Computed values

Q: What does DFT-r2SCAN give for Cu2Ga2Se3S in C2?
A: The conduction-band density-of-states effective mass is 0.11 m0, the effective DOS Nc (T = 300 K) is 9e+17 cm⁻³, the E_CB2 − E_CB1 is 1.38 eV, the effective mass of holes is 0.63 m0, the hole DOS effective mass is 0.77 m0 and the valence-band effective DOS at 300 K is 1.7e+19 cm⁻³.

Q: What does DFT-r2SCAN give for BaTa2F12 in P1?
A: The conduction-band density-of-states effective mass is 22 m0, the effective DOS Nc (T = 300 K) is 2.7e+21 cm⁻³, the E_CB2 − E_CB1 is 0.06 eV, the effective mass of holes is 30 m0, the hole DOS effective mass is 21 m0 and the valence-band effective DOS at 300 K is 2.4e+21 cm⁻³.

Q: What does DFT-r2SCAN give for Ac2InSbO7 in Imma, #74?
A: The conduction-band density-of-states effective mass is 0.32 m0, the effective DOS Nc (T = 300 K) is 4.6e+18 cm⁻³, the E_CB2 − E_CB1 is 2.44 eV, the effective mass of holes is 1.3 m0, the hole DOS effective mass is 1.4 m0 and the valence-band effective DOS at 300 K is 4.2e+19 cm⁻³.

Q: What does DFT-r2SCAN give for Sc3RhS6 in R-3, #148?
A: The conduction-band density-of-states effective mass is 2.5 m0, the effective DOS Nc (T = 300 K) is 9.6e+19 cm⁻³, the E_CB2 − E_CB1 is 0.26 eV, the effective mass of holes is 1.1 m0, the hole DOS effective mass is 1.7 m0 and the valence-band effective DOS at 300 K is 5.6e+19 cm⁻³.

Task: estimate the r2SCAN+rVV10 result for AuSe6Cl2 in P-1, #2.
Answer: conduction-band density-of-states effective mass 4.2 m0, effective DOS Nc (T = 300 K) 2.1e+20 cm⁻³, splitting between the lowest CB and the next like-spin CB 0.72 eV, effective mass of holes 3.5 m0, hole DOS effective mass 6.8 m0 and valence-band effective DOS at 300 K 4.5e+20 cm⁻³

Task: estimate the DFT-r2SCAN result for Na2MgSi in P63/mmc.
Answer: conduction-band density-of-states effective mass 0.43 m0, effective DOS Nc (T = 300 K) 7e+18 cm⁻³, E_CB2 − E_CB1 2.59 eV, effective mass of holes 0.63 m0, hole DOS effective mass 3.3 m0 and valence-band effective DOS at 300 K 1.5e+20 cm⁻³

Task: estimate the r2SCAN+rVV10 result for K2NaSbCl6 in P2_1/c, #14.
Answer: conduction-band density-of-states effective mass 1.3 m0, effective DOS Nc (T = 300 K) 3.7e+19 cm⁻³, E_CB2 − E_CB1 0.02 eV, effective mass of holes 9.9 m0, hole DOS effective mass 14 m0 and valence-band effective DOS at 300 K 1.3e+21 cm⁻³

Task: estimate the r2SCAN+rVV10 result for Tl2ZnSnSe4 in I-42m, #121.
Answer: conduction-band density-of-states effective mass 0.42 m0, effective DOS Nc (T = 300 K) 6.7e+18 cm⁻³, E_CB2 − E_CB1 1.23 eV, effective mass of holes 0.53 m0, hole DOS effective mass 0.76 m0 and valence-band effective DOS at 300 K 1.7e+19 cm⁻³

Q: What does r2SCAN+rVV10 give for Cs3ScBi2 in Ibam?
A: The conduction-band density-of-states effective mass is 0.39 m0, the effective DOS Nc (T = 300 K) is 6.1e+18 cm⁻³, the E_CB2 − E_CB1 is 0.39 eV, the effective mass of holes is 0.64 m0, the hole DOS effective mass is 1.1 m0 and the valence-band effective DOS at 300 K is 2.9e+19 cm⁻³.

Q: What does r2SCAN+rVV10 give for LaAuS2 in Pnnm, #58?
A: The conduction-band density-of-states effective mass is 0.75 m0, the effective DOS Nc (T = 300 K) is 1.6e+19 cm⁻³, the E_CB2 − E_CB1 is 0.00 eV, the effective mass of holes is 0.85 m0, the hole DOS effective mass is 2.7 m0 and the valence-band effective DOS at 300 K is 1.1e+20 cm⁻³.

Q: What does r2SCAN+rVV10 give for C16H13IN2O in P-1?
A: The conduction-band density-of-states effective mass is 12 m0, the effective DOS Nc (T = 300 K) is 1e+21 cm⁻³, the E_CB2 − E_CB1 is 0.00 eV, the effective mass of holes is 10 m0, the hole DOS effective mass is 8.8 m0 and the valence-band effective DOS at 300 K is 6.6e+20 cm⁻³.

Task: estimate the r2SCAN+U result for MnCrO3 in P-1, #2.
Answer: conduction-band density-of-states effective mass 8.2 m0, effective DOS Nc (T = 300 K) 5.9e+20 cm⁻³, splitting between the lowest CB and the next like-spin CB 1.48 eV, effective mass of holes 3.9 m0, hole DOS effective mass 6.2 m0 and valence-band effective DOS at 300 K 3.9e+20 cm⁻³

Task: estimate the DFT-r2SCAN result for Ag2ZrSe2S in C2/m, #12.
Answer: conduction-band density-of-states effective mass 3.7 m0, effective DOS Nc (T = 300 K) 1.8e+20 cm⁻³, E_CB2 − E_CB1 0.20 eV, effective mass of holes 1.0 m0, hole DOS effective mass 2.0 m0 and valence-band effective DOS at 300 K 7.3e+19 cm⁻³

Task: estimate the r2SCAN+rVV10 result for C10H11BrClNO3 in P21.
Answer: conduction-band density-of-states effective mass 10 m0, effective DOS Nc (T = 300 K) 8.1e+20 cm⁻³, E_CB2 − E_CB1 0.00 eV, effective mass of holes 13 m0, hole DOS effective mass 14 m0 and valence-band effective DOS at 300 K 1.3e+21 cm⁻³

Task: estimate the r2SCAN+U result for ZnCoF6 in R-3, #148.
Answer: conduction-band density-of-states effective mass 15 m0, effective DOS Nc (T = 300 K) 1.4e+21 cm⁻³, splitting between the lowest CB and the next like-spin CB 0.20 eV, effective mass of holes 14 m0, hole DOS effective mass 21 m0 and valence-band effective DOS at 300 K 2.4e+21 cm⁻³

Q: What does r2SCAN+U+rVV10 give for FeWO4Cl in P4/nmm?
A: The conduction-band density-of-states effective mass is 14 m0, the effective DOS Nc (T = 300 K) is 1.3e+21 cm⁻³, the splitting between the lowest CB and the next like-spin CB is 0.00 eV, the effective mass of holes is 5.4 m0, the hole DOS effective mass is 8.0 m0 and the valence-band effective DOS at 300 K is 5.6e+20 cm⁻³.

Q: What does r2SCAN+rVV10 give for Tl4GeSiS6 in P1?
A: The conduction-band density-of-states effective mass is 0.90 m0, the effective DOS Nc (T = 300 K) is 2.1e+19 cm⁻³, the E_CB2 − E_CB1 is 0.85 eV, the effective mass of holes is 0.97 m0, the hole DOS effective mass is 1.9 m0 and the valence-band effective DOS at 300 K is 6.4e+19 cm⁻³.

Q: What does r2SCAN+U give for NaMgMnCl6 in C2/c, #15?
A: The conduction-band density-of-states effective mass is 11 m0, the effective DOS Nc (T = 300 K) is 8.6e+20 cm⁻³, the splitting between the lowest CB and the next like-spin CB is 0.00 eV, the energy separation to the opposite-spin conduction band minimum is 2.65 eV, the effective mass of holes is 11 m0 and the hole DOS effective mass is 6.3 m0.

Task: estimate the r2SCAN+rVV10 result for C12H13CuN3O6 in P-1.
Answer: conduction-band density-of-states effective mass 21 m0, effective DOS Nc (T = 300 K) 2.5e+21 cm⁻³, splitting between the lowest CB and the next like-spin CB 0.11 eV, effective mass of holes 12 m0, hole DOS effective mass 7.1 m0 and valence-band effective DOS at 300 K 4.8e+20 cm⁻³

Task: estimate the r2SCAN+U result for Mn2TiF8 in C2/m, #12.
Answer: conduction-band density-of-states effective mass 44 m0, effective DOS Nc (T = 300 K) 7.3e+21 cm⁻³, splitting between the lowest CB and the next like-spin CB 0.00 eV, effective mass of holes 31 m0, hole DOS effective mass 21 m0 and valence-band effective DOS at 300 K 2.4e+21 cm⁻³

Task: estimate the r2SCAN+U+rVV10 result for Tl2CuCrBr6 in Fm-3m, #225.
Answer: conduction-band density-of-states effective mass 0.91 m0, effective DOS Nc (T = 300 K) 2.2e+19 cm⁻³, splitting between the lowest CB and the next like-spin CB 0.52 eV, effective mass of holes 0.69 m0, hole DOS effective mass 3.2 m0 and valence-band effective DOS at 300 K 1.4e+20 cm⁻³

Task: estimate the r2SCAN+U+rVV10 result for Cs2KMn2Cl7 in I4/mmm.
Answer: conduction-band density-of-states effective mass 4.7 m0, effective DOS Nc (T = 300 K) 2.6e+20 cm⁻³, splitting between the lowest CB and the next like-spin CB 0.00 eV, effective mass of holes 7.2 m0, hole DOS effective mass 8.5 m0 and valence-band effective DOS at 300 K 6.2e+20 cm⁻³

Task: estimate the DFT-r2SCAN result for Na2AgAlAs2 in Ibam, #72.
Answer: conduction-band density-of-states effective mass 0.13 m0, effective DOS Nc (T = 300 K) 1.2e+18 cm⁻³, E_CB2 − E_CB1 0.75 eV, effective mass of holes 0.32 m0, hole DOS effective mass 0.48 m0 and valence-band effective DOS at 300 K 8.4e+18 cm⁻³

Q: What does DFT-r2SCAN give for RbLiMgO2 in C2/m, #12?
A: The conduction-band density-of-states effective mass is 0.43 m0, the effective DOS Nc (T = 300 K) is 7e+18 cm⁻³, the E_CB2 − E_CB1 is 1.63 eV, the effective mass of holes is 6.0 m0, the hole DOS effective mass is 13 m0 and the valence-band effective DOS at 300 K is 1.2e+21 cm⁻³.